{"formula": "clean TiO₂(110) (rutile)", "case": "etch step *OH + *OH → *O + H2O(g) (H2O forming from OH and a neighbouring OH; once the site has reacted with 2 HCl), surface area of 1.15 nm² per cell", "xc": "transition-state theory on ωB97M-V//r2SCAN+rVV10", "remark": "not checked against measurements; sensitive to the slab's thickness; the initial surface may have a lower form; the products lie above the transition state", "base-10 logarithm of the rate constant over the barrier, in s⁻¹, at 25 °C": -13.2, "base-10 logarithm of the rate constant over the barrier, in s⁻¹, at 250 °C": -1.9, "base-10 logarithm of the rate constant over the barrier, in s⁻¹, at 600 °C": 4.1}
{"formula": "hydroxylated α-cristobalite SiO₂(101) (single silanols, 4.9 OH/nm²)", "case": "reaction B-O-H* + Sn(NMe2)4 → B-O-Sn(NMe2)3* + HNMe2 (next cycle's ligand exchange; following O-H* + BCl3 → O-BCl2* + HCl and then O-BCl2* + H2O → O-BCl(OH)* + HCl and then O-BCl(OH)* + H2O → O-B(OH)2* + HCl; the grafted B is bonded to one O of the surface), in-plane supercell area of 1.63 nm²", "xc": "r2SCAN+rVV10", "remark": "charges from the smooth valence density", "Bader atomic charge on the reacting O centre at the saddle point [e]": -1.43, "Bader atomic charge on the reacting H centre at the saddle point [e]": 0.58, "Bader atomic charge on the reacting Sn centre at the saddle point [e]": 2.12, "Bader atomic charge on the reacting N centre at the saddle point [e]": -1.24}
{"formula": "Pr-doped monoclinic ZrO₂ (P21/c) with Pr on 12.5% of cation sites and charge-compensating vacancies on 3.12% of O sites", "case": "0 GPa, Zr₂₈Pr₄O₆₂ quasirandom supercell, single configuration", "xc": "r2SCAN meta-GGA", "remark": "not checked against measurements", "mean optical dielectric constant": 4.74}
{"formula": "monoclinic ZrO₂", "sg": "P2₁/c", "case": "nickel replacing zirconium (Ni(Zr)), charge +1, spin 1/2, about C1 symmetry, nucleus: Zr with 7 O at 2.04 to 2.26 Å, 4.23 Å from the atom with the most spin", "xc": "r2SCAN on HSE06 geometries", "remark": "not checked against measurements; a lower, rearranged state exists", "quadrupole interaction constant eQV_zz/h for zirconium-91 [MHz]": -29.4}
{"formula": "NH₃* + I* → NH₂* + HI* on Mo(110) (6.2 I/nm² precoverage)", "case": "in-plane cell area 1.12 nm²", "xc": "r2SCAN+rVV10//rev-vdW-DF2", "remark": "not checked against measurements", "reaction energy for separately adsorbed reactants and products [eV]": 1.70}
{"formula": "C replacing an outer-sublayer N atom in free-standing monolayer WSi₂N₄", "xc": "HSE06 hybrid DFT", "remark": "a carrier spreads over the cell; such sites, shapes and spins missed their lab check", "overall spin moment when the charge is 0 [μ_B]": 1, "nearest-neighbor C–Si distance in charge state 0 [Å]": 1.76, "Bader charge of C for the defect in charge state 0 [e]": -2.82}
{"formula": "hydroxylated monoclinic HfO2(-111), with 2.3 terminal OH and 2.3 bridging OH per nm²", "case": "recoil ejection of OH from the surface, kick along the outward normal to the group OH as a whole, which has 2 O-Hf bonds to the surface and whose O lies 1.22 Å below the highest atom, 1.31 nm² cell at 0 K", "xc": "r2SCAN meta-GGA", "remark": "not checked against measurements", "unrelaxed binding energy of OH (cost of removal as a neutral unit, all atoms fixed) [eV]": 6.78}
{"formula": "gas-phase ligand exchange AlH(CH₃)₂ + CH₃C(O)OH → AlH(CH₃C(O)O)(CH₃) + CH₄", "xc": "ωB97X-D3(BJ)", "S(products) − S(reactants) at 298 K and 1 bar [J/(mol K)]": -49.6, "change in zero-point energy on reaction [kJ mol⁻¹]": 2.3}
{"formula": "non-crystalline In–Ga–Zn oxide with [In]:[Ga]:[Zn] = 2:1:3", "case": "Zn atom (bonded to 4 O; 3.92 Å from the defect) at an O vacancy holding one H (charge -1; as H on metal; the missing O was bonded to 2 In, 1 Ga and 1 Zn; nearest metals In at 2.0 Å, In at 2.2 Å, Zn at 2.5 Å, Ga at 3.0 Å and Zn at 3.1 Å)", "xc": "HSE06 on r2SCAN geometries", "remark": "such values missed their lab check; a learned potential made the glass; metals trap two of the electrons, and in HSE06 such forms are almost never as stable as charge +1", "⁶⁷Zn quadrupolar coupling constant C_Q [MHz]": -21.6}
{"formula": "otherwise clean GaP(110)", "case": "reaction Al(CH3)2* → AlCH3* + CH3* (decomposition of an adsorbed fragment; the group's CH3 moves to a surface Ga atom that is bonded to its site, and its Al atom bonds to a surface P atom that is two bonds from its site) at two bonded surface atoms (Ga-CH3 and P-Al(CH3)2), 1.25 nm² cell", "xc": "HSE06-D3(BJ)//r2SCAN+rVV10", "remark": "r2SCAN+rVV10 missed its lab check on barriers; the surface rearranged as it relaxed", "activation energy measured from the first image of the path [eV]": 0.38, "activation barrier for the reverse reaction [eV]": 0.21}
{"formula": "t-phase ZrO₂ (space group P42/nmc) with 3.12 cation% Ge and 3.12 cation% Ce", "case": "0 GPa, Zr₃₀GeCeO₆₄ quasirandom supercell, single configuration", "xc": "DFT-LDA", "remark": "the same calculation in r2SCAN+rVV10 missed its lab check", "energy relative to the polar orthorhombic Pca2_1 phase [meV per formula unit]": -28.6}
{"formula": "amorphous phase of As₂Se₃", "case": "one CH4 molecule, in the limiting constriction of one cell, whose centre lies 2.43 Å from the nearest atom of the undistorted network, shortest contact 2.44 Å for H···Se", "xc": "r2SCAN on r2SCAN+rVV10 geometries", "remark": "not checked against measurements; a learned potential made the glass; a lower path may be missing", "activation energy of permeability (peak of the lowest-barrier path across the glass, gas-phase reference) [eV]": 1.04, "Ea for diffusion (highest transition state on the easiest route through the glass vs. the most stable site) [eV]": 0.97}
{"formula": "Ni2Al3", "sg": "P-3m1", "case": "free-standing 1.08 nm diameter [2-1-10] nanowire, 27 atoms per repeat, as Al16Ni11, 300 K, current along the wire", "xc": "r2SCAN meta-GGA", "remark": "not checked against measurements", "ballistic conductance [G₀]": 6.14, "ballistic electrical conductance divided by cross-section area [×10¹⁵ S/m²]": 0.523, "ballistic G/A as a fraction of the bulk value": 0.919, "conductivity relative to bulk at the same constant relaxation time": 0.547}
{"formula": "the product complex of the gas-phase ligand exchange Nb(CH3O)5 + AlCl3 → Nb(CH3O)4Cl + Al(CH3O)Cl2", "case": "singlet", "xc": "PW6B95-D3(BJ)//ωB97X-D3(BJ)", "remark": "not checked against measurements", "enthalpy relative to the separated reactants at 298 K [kJ mol⁻¹]": -251.5}
{"formula": "CH₃OH* → CH₃* + OH* on aluminum-terminated D0₂₃-phase ZrAl₃(110)", "xc": "harmonic transition-state theory on rev-vdW-DF2", "remark": "this method missed its lab check on barriers; a lower path, on which other bonds change too, may exist", "decadic logarithm of the forward rate coefficient in s⁻¹ at 200 °C": 0.7, "decadic logarithm of the forward rate coefficient in s⁻¹ at 300 °C": 2.9, "decadic logarithm of the forward rate coefficient in s⁻¹ at 400 °C": 4.4, "lg(k_rev/s⁻¹) at 300 °C, site-normalised, unit coverages": -13.8, "log10 of the reactive sticking probability at 300 °C": -6.8}
{"formula": "metal–ferroelectric–metal stack (P4mm KNbO₃ (001) film, RuAl (001) electrodes with Ru termination, short-circuited)", "case": "16-cation-plane film, NbO₂-terminated at the bottom and KO-terminated at the top, RuAl (CsCl type) strained to the film in-plane lattice, sharp interfaces, single domain, polarization down, away from the top electrode", "xc": "PBEsol on r2SCAN+rVV10 geometries", "remark": "the same calculation in HSE06 missed its lab check; the electrode is strained by up to 5.8%; sensitive to the k-mesh; carriers spilled into the film in r2SCAN+rVV10, so barriers and fields reflect a pinned band edge, not the interface", "electron Schottky barrier height with polarization pointing away from the interface [eV]": 0.05, "electron Schottky barrier height with polarization pointing toward the interface [eV]": -0.40, "depth of the valence-band maximum below the electrode Fermi level (P away from the interface) [eV]": 1.49, "hole Schottky barrier height with polarization pointing toward the interface [eV]": 1.95}
{"formula": "Se-substituted polar orthorhombic ZrO₂ (Pca2_1) with Se on 3.12% of the anion sites", "case": "Zr₃₂O₆₂Se₂ supercell, zero stress", "xc": "HSE06 on r2SCAN+rVV10 geometries", "remark": "not checked against measurements", "computed energy gap (counting any defect levels) [eV]": 3.1}
{"formula": "regular Si-Si bond with added H and F near the interface of SiO2 on Si0.75Ge0.25(001) strained to Si", "case": "at a depth of 1.6 Å in the Si₀.₇₅Ge₀.₂₅ from interface 1", "xc": "r2SCAN meta-GGA", "remark": "one site in one model; not checked against measurements", "fixed-charge (q = +1) binding energy relative to free H and F atoms, positive if bound [eV]": 7.62}
{"formula": "isolated Cu adatom at the A step of stepped Re(0001) (square microfacet)", "xc": "transition-state theory on r2SCAN+rVV10", "remark": "this method missed its lab check on barriers; the prefactor is assumed, and may be tenfold off", "single-path rate of adatom descent at the step via atomic exchange at 25 °C [s⁻¹]": 0.63, "single-path rate of adatom descent at the step via atomic exchange at 100 °C [s⁻¹]": 210, "single-path rate of adatom descent at the step via atomic exchange at 250 °C [s⁻¹]": 160000, "single-path rate of adatom descent at the step via atomic exchange at 400 °C [s⁻¹]": 6.3e+06}
{"formula": "AlTa₂C", "sg": "P6₃/mmc", "case": "added Nb atom, in an Al site, the original Al pushed off it", "xc": "r2SCAN meta-GGA", "Nb magnetic moment [μ_B]": 0, "relaxation volume [Å^3]": 17.2, "closest Nb-Al contact [Å]": 2.81, "closest Nb-Ta contact [Å]": 2.90}
{"formula": "atomic Rh adsorbed on Si-terminated MnP-type RhSi(011) (axes b < a < c) precovered with 15.2 Si per nm²", "case": "1.58 nm² cell", "xc": "rev-vdW-DF2", "net Bader charge of the adsorbate [e]": -0.79, "change in surface work function after adsorption [eV]": 0.01, "highest harmonic vibrational frequency of the adsorbate [cm⁻¹]": 182}
{"formula": "Lu-doped polar orthorhombic HfO₂ (Pca2₁) with Lu on 6.25% of cation sites and charge-compensating vacancies on 1.56% of O sites", "case": "(001)-oriented film, ε = +2% (biaxial), one Hf₃₀Lu₂O₆₃ special quasirandom structure, monodomain, x1 along the long cell axis, x3 along P referenced to fluorite", "xc": "GGA-PBEsol", "remark": "not checked against measurements", "elastic tensor component C11 [GPa]": 262, "elastic tensor component C22 [GPa]": 355, "elastic tensor component C33 [GPa]": 345, "elastic tensor component C23 [GPa]": 109, "elastic tensor component C13 [GPa]": 79, "elastic tensor component C12 [GPa]": 85}
{"formula": "hydrogenated amorphous silicon carbide (SiC:H) with 42% H (modelled as Si40C44H60)", "case": "reaction Si-CH3 + H2S → Si-SH + CH4 of one molecule with one Si-CH3 bond, at one 1.89 Å bond picked as typical, with the attacked Si bonded to 4 C, and the leaving C to 3 H and 1 Si at angles of 111°, 111° and 112° to the bond", "xc": "r2SCAN on r2SCAN+rVV10 geometries", "remark": "barely checked against measurements; the glass is a bond-switching model; probably about 0.2 eV too low, to judge by coupled cluster on molecules", "ETS (vs. free gas + empty glass) [eV]": 2.85, "activation energy Ea from the lowest-energy pre-reaction state at the bond [eV]": 1.66}
{"formula": "Zn2 cluster on Rh(111)", "case": "minimum-energy configuration found, non-reacted with the surface", "xc": "RPBE", "remark": "the same calculation in r2SCAN+rVV10 missed its lab check", "Eb/n relative to isolated adatoms (positive = attractive) [eV]": 0.01, "adatom detachment energy (one atom, final state an isolated adatom) [eV]": 0.03, "formation energy per atom with respect to bulk metal [eV]": -0.51, "E_bind per atom, free-atom reference (positive = stable) [eV]": 1.25}
{"formula": "(2×1)-reconstructed Ge(100) surface with each dimer atom capped by a single H", "case": "band of the skeletal bend at N bonded to two C and Hf (mixed with the skeletal bend at Hf bonded to Ge and three N; the higher in wavenumber of 2 such; one mode per cell) at the reacting site after the step Ge-H* + Hf(NEtMe)4 → Ge-Hf(NEtMe)3* + HNEtMe, in-plane cell area of 1.3 nm²", "xc": "r2SCAN+rVV10", "remark": "the product may have lower forms", "ν̃_harm [cm⁻¹]": 429, "ν̃_harm with H replaced by ²H [cm⁻¹]": 379}
{"formula": "gas-phase dissociative electron attachment e⁻ + Ti(OtBu)4 → Ti(OtBu)3 + OtBu⁻", "xc": "B2GP-PLYP-D3(BJ)//ωB97X-D3(BJ)", "remark": "not checked against measurements", "thermodynamic threshold energy at 0 K [eV]": 2.63}
{"formula": "interstitial O in loosely packed, low-density amorphous InGaZnO₄ (4.75 g/cm³)", "case": "at a site where it rests at charge 0 as a peroxide ion, with O bonded to Ga at 1.90 Å, In at 2.28 Å, and O bonded to Zn at 2.15 Å, In at 2.25 Å, In at 2.26 Å, Fermi level at the conduction band minimum, against ½O2", "xc": "HSE06 (relaxed in HSE06)", "remark": "a learned potential made the glass; not checked against measurements, and a related check on crystals missed; one site in one model; includes a lasting rearrangement of the glass", "formation energy in charge state -2 [eV]": -1.83}
{"formula": "monoclinic (P21/c) Hf0.75Zr0.25O2 with Si on 6.25% of the cation sites", "case": "stress-free, one quasi-random Hf23Zr7Si2O64 cell", "xc": "GGA-PBEsol", "mean static dielectric constant at fixed strain": 18.4, "minimum principal value of the static relative permittivity tensor at fixed strain": 15.9, "intermediate principal static κ at fixed strain": 18.6, "maximum principal value of the clamped static dielectric tensor (constant strain)": 20.6}
{"formula": "amorphous Ga-Zn oxide (Ga:Zn = 2:1)", "case": "O atom (of a hydroxyl; neighbours Ga at 1.89 Å (which has 4 O), Zn at 2.15 Å (4 O), Zn at 2.15 Å (5 O); H at 0.977 Å; 0.98 Å from the defect) at interstitial H (charge +1; as a hydroxyl; nearest metals Ga at 2.3 Å, Zn at 2.6 Å, Zn at 2.6 Å, Ga at 3.1 Å and Zn at 3.1 Å), 1 eV broadening, energy scale calibrated to ZnO's measured peak", "xc": "LAK with a full core hole on r2SCAN geometries", "remark": "such values missed their lab check; a learned potential made the glass", "O K-edge absorption onset at a cross section of 0.25 Mb [eV]": 534.16, "absorption-weighted mean photon energy ⟨E⟩ at the O K edge from 528 to 548 eV [eV]": 539.22, "E_peak (O K-edge XAS, peak 1 of 2) [eV]": 536.3, "O K-edge XAS peak position (peak 2 of 2) [eV]": 544.1}
{"formula": "SiH2(NMe2)2 adsorbed on Si(111), with one H on each top Si atom", "case": "coverage 0.87 per nm², intact", "xc": "ωB97M-V//r2SCAN+rVV10", "remark": "not checked against measurements", "adsorption energy E_ads (negative = exothermic) [eV]": -0.50}
{"formula": "zinc-blende BN", "case": "magnesium-vacancy pair (Mg(B)–V(B)), charge -1, spin 1/2, about C1 symmetry, nucleus: N with 4 B at 1.55 to 1.58 Å, 2.42 Å from the atom with the most spin", "xc": "HSE06 hybrid DFT", "remark": "the ground state is unsure", "smallest-magnitude principal value of the ¹⁴N hyperfine tensor [MHz]": 4.35, "intermediate-magnitude principal value of the ¹⁴N hyperfine tensor [MHz]": 4.42, "principal ¹⁴N hyperfine coupling constant of largest magnitude [MHz]": 11.7, "core-polarization correction to the ¹⁴N Fermi-contact hyperfine coupling [MHz]": -2.22}
{"formula": "tetragonal MoSi₂(110) ∥ Ru(0001) coincidence interface with B on an Si site", "case": "A = 1.24 nm² per solute, coincidence lattice of 7:19 surface meshes, azimuthal rotation 4.2°, Ru strained by 1.6% and 1.3%", "xc": "r2SCAN meta-GGA", "remark": "not checked against measurements; an idealized interface, with no sites tried inside the Ru", "lowest segregation energy, referenced to a substitutional site in bulk MoSi₂ (negative values favour segregation) [eV]": -0.70}